DFT results

The reaction La-O-H* + HfCl4 → La-O-HfCl3* + HCl (next cycle's ligand exchange; following O-H* + LaCp3 → O-La(C5H5)2* + CpH and then O-La(C5H5)2* + H2O → O-La(C5H5)(OH)* + CpH and then O-La(C5H5)(OH)* + H2O → O-La(OH)2* + CpH; the grafted La is bonded to two O and two OH of the surface) on α-cristobalite SiO₂(101) with single silanols (one OH per surface Si) at 4.9 per nm² (1.63 nm² simulation cell) was studied in r2SCAN+rVV10 (remark: the reference surface relaxed to a lower form), where its ZPE correction to the adsorption energy of the unreacted adsorbed state equals 0.06 eV.